First-principles data

When the chlorine-on-oxygen substitutional defect in InGaZnO4 (amorphous, 270 K/ps cooling) (at an O site originally bonded to Ga at 1.82 Å, In at 2.14 Å, In at 2.32 Å) is calculated with HISS (remark: a learned potential made the glass; not checked against measurements; one site in one model; includes a lasting rearrangement of the glass), the transition level (1+/1-) below Ec is -0.25 eV.